Formula	Space group	Case	Theory	Remark	Result
CHOH(ads) on Mo(110) with an initial EtCp coverage of 2.3 per nm²	-	slab area 1.75 × 10⁻¹⁴ cm² per cell	r2SCAN+rVV10//rev-vdW-DF2	the same calculation in rev-vdW-DF2 missed its lab check on clean surfaces	formation energy w.r.t. CH4(g) + H2O(g) + H2(g) 1.22 eV
gaseous SiMe(NHMe)	-	name: methyl(methylamido)silicon	binary-encounter-Bethe (BEB) theory on G0W0 levels//ωB97X-D3(BJ)	not checked against measurements	electron-impact total ionization cross section (TICS) at 70 eV 12.7 Å²; electron-impact total ionization cross section (TICS) at 100 eV 12.1 Å²; electron-impact total ionization cross section (TICS) at 200 eV 9.30 Å²; electron-impact total ionization cross section (TICS) at 500 eV 5.33 Å²; electron-impact total ionization cross section (TICS) at 1000 eV 3.19 Å²
beta-gallium oxide	C2/m, No. 12	V(Ga)-Ti(Ga) complex, Ga site (4 × O, 1.84–1.87 Å), q = -2	r²SCAN	such values missed their lab check, which had only other elements	Ga 2p binding-energy shift from the defect-free crystal in the initial-state approximation (average of 4 atoms 2.9 Å from the defect center) -0.60 eV; Ga 2p binding-energy shift from the defect-free crystal in the initial-state approximation (average of 3 atoms 3.4 Å from the defect center) -0.58 eV
amorphous gallium zinc oxide with an atomic Ga:Zn ratio of 1:2	-	O atom (bonded to 1 Ga and 3 Zn; 3.50 Å from the defect) at an O vacancy holding two H (charge +2; as one H on metal and a hydroxyl; the missing O was bonded to 1 Ga and 3 Zn; nearest metals Ga at 1.7 Å, Zn at 2.3 Å, Zn at 2.8 Å, Zn at 3.0 Å and Zn at 3.4 Å)	r²SCAN	not checked against measurements; a learned potential made the glass; without the cell's charged background, about 0.2 eV higher per unit of positive charge; with the core hole its sign may differ	O 1s XPS binding energy shift (initial-state approximation) referenced to the mean of all O sites in the defect-free film 0.38 eV; ΔE_B(O 1s, initial state) with respect to the same site in the defect-free cell 0.12 eV
baddeleyite-type hafnium oxide	-	Ti(Hf)-Ba(Hf) complex, charge -1, spin 1/2, about C1 symmetry, nucleus: Hf with 7 O at 1.98 to 2.31 Å, 2.23 Å from the atom with the most spin	PBEsol on HSE06 geometries	this charge is never the stable one; the isotropic part lacks core polarization	¹⁷⁷Hf Fermi contact hyperfine interaction -14.0 MHz; dipolar ¹⁷⁷Hf hyperfine coupling constant T (A∥ = a_iso + 2T) 0.38 MHz
amorphous gallium zinc oxide with an atomic Ga:Zn ratio of 5:1	-	O atom (bonded to 3 Ga; 3.56 Å from the defect) at an O vacancy (charge 0; the missing O was bonded to 3 Ga; nearest metals Ga at 1.5 Å, Ga at 1.6 Å, Ga at 2.1 Å, Ga at 3.6 Å and Ga at 3.7 Å)	r²SCAN	such values missed their lab check; a learned potential made the glass	oxygen-17 quadrupolar coupling C_Q 4.23 MHz; asymmetry η_Q of the quadrupole coupling tensor 0.89
clean Ta(110) surface	-	surface Ta atom (bonded to 10 Ta, and to Cl of the adsorbate; 0.1 Å above the adsorbate-free surface's top heavy atom; one of 3 alike) beside the adsorbed product of the step SiH2Cl2 → SiH2Cl* + Cl*, coverage 0.81 × 10¹⁴ cm⁻²	r2SCAN on r2SCAN+rVV10 geometries	the product may have lower forms	ground-state q_Bader(Ta) 0.11 e; Bader charge on Ta in the core-hole state, including the charge of the hole -0.56 e; spread of the Ta 4f7/2 initial-state shifts across like atoms (highest minus lowest) 0.05 eV
IrO2 (iridium oxide)	P4_2/mnm, No. 136	Cr(i) center	PBEsol on r2SCAN geometries	not checked against measurements	dissolution energy of Cr, referenced to bulk Cr 1.28 eV
adsorbate-free TiC(100)	-	ordered monolayer of the carboxylic acid C13H26O2 (R-COOH → RCOO* + ½ H2, R = dodecyl), 5.36 molecules per square nanometre, with 1 in the computational cell	optB88-vdW on rev-vdW-DF2 geometries	not checked against measurements; noisy by about 0.05 eV	bare-substrate work function 4.69 eV
amorphous 4:1:1 indium-gallium-zinc oxide	-	O atom (bonded to 4 In; 3.26 Å from the defect) at interstitial H (charge -1; as H on metal; nearest metals In at 1.8 Å, Zn at 2.0 Å, In at 2.6 Å, Ga at 3.0 Å and Ga at 3.2 Å)	HSE06 on r2SCAN geometries	such values missed their lab check; a learned potential made the glass; usually not the lowest form at this charge; the sign means little, as η is near 1	oxygen-17 quadrupolar coupling C_Q -2.03 MHz
clean (11-20) surface of AlN	-	neutral Zn atom on Al's site, simulation box cross-sectional area: 1.07 nm2	HSE06-D3(BJ)//r2SCAN+rVV10	its electronic state is in doubt; its k-points omit Γ, so the gap may be too wide	theoretical gap of the thin slab with its surface states (with Zn in the fourth atomic layer) 0.85 eV; highest occupied level of the slab (with Zn in the fourth atomic layer, relative to vacuum) -6.13 eV; lowest unoccupied level of the slab (with Zn in the fourth atomic layer, relative to vacuum) -5.28 eV; theoretical gap of the thin slab with its surface states (with Zn in the fifth atomic layer) 0.87 eV; highest occupied level of the slab (with Zn in the fifth atomic layer, relative to vacuum) -6.56 eV; lowest unoccupied level of the slab (with Zn in the fifth atomic layer, relative to vacuum) -5.69 eV
saddle point for the gas-phase InH2F + H2 → InH3 + HF protonolysis reaction	-	singlet pathway	ωB97X-D3(BJ)	-	r_H–F (forming bond) 1.19 Å; H–F Mayer bond order (forming bond) 0.39